Simulation summary

* α-cristobalite SiO$_{2}$(101) surface with 4.9 single silanol groups per nm², band of the O-H stretch of weakly hydrogen-bonded OH bonded to Si (the higher in wavenumber of 2 such; 2 modes per cell) at the reacting site before the step O-H* + Hf(OEt)4 → O-Hf(OEt)3* + EtOH, computational cell 1.6 nm² in area: r2SCAN+rVV10 mean length of the stretching bonds 0.964 Å, Cartesian force constant between the bond's two atoms (along the bond) 48.9 eV/Å², hydrogen-bond length from H to O 2.55 Å